Computed values

## orthorhombic W3MoSe6Te2 (No. 44), neutral Se vacancy (V_{Se}) (next to 3 W), 24-atom cell
r2SCAN+rVV10 results
average outward breathing displacement of the defect's nearest neighbours: -0.108 Å
largest displacement magnitude among host-lattice atoms: 0.144 Å

## SrAuBiSe3 (P21/m), neutral Bi vacancy, 24-atom cell
GGA-PBEsol results
average outward breathing displacement of the defect's nearest neighbours: 0.011 Å
largest displacement magnitude among host-lattice atoms: 0.516 Å

## rhombohedral GaB4P5 (No. 160), neutral B vacancy (V_{B}) (site 3 of 4), 40-atom cell
r²SCAN results
average outward breathing displacement of the defect's nearest neighbours: 0.051 Å
largest displacement magnitude among host-lattice atoms: 0.073 Å

## orthorhombic InAl3P2Sb2 (No. 35), neutral antisite Sb on the In sublattice (Sb_{In}), 32-atom cell
HSE results
average outward breathing displacement of the defect's nearest neighbours: 0.096 Å
largest displacement magnitude among host-lattice atoms: 0.298 Å